Task: estimate the r2SCAN (VASP, free layers: 2, k points: 12, layers: 4) result for O2 on Rh(111) at -2% strain, with oxygen at 3/4 ML.
Answer: Ea for O2 dissociation 1.14 eV, reaction energy for dissociative O2 adsorption -0.42 eV and work function before O2 adsorption 6.62 eV

Q: What does HSE06 (VASP, on a learned potential's structure, spin orbit: False) give for a single As atom hopping along the O-Si⁴⁺-O unit at site 5, with Si-O-Si bond angles of 129° and 154°, in model C of the +2.4%-strained SiO2/Si(110) interface?
A: The reaction energy of the hop is -0.370 eV.